First-principles data

- MnCr2GeSe6 (R3): HSE06 electronic dielectric constant 14.9, refraction index 3.86, birefringence 0.016, sub-bandgap reflectance 0.346, clamped-ion polarisability 41.1 Å³ per formula unit
- Ca2BiO2(AsO4) (Cmc21): r2SCAN electronic dielectric constant 3.54, ε_0 − ε_∞ 8.20, refraction index 1.88, birefringence 0.133, sub-bandgap reflectance 0.094, clamped-ion polarisability 16.1 Å³ per formula unit